Computed values

A (001) slab of orthorhombic Mo8WNb3 [No. 71] (4.7 Å thin film) was studied in DFT (r2SCAN), where its density of states within about 0.2 eV of the Fermi energy equals 1.577 states/eV per atom.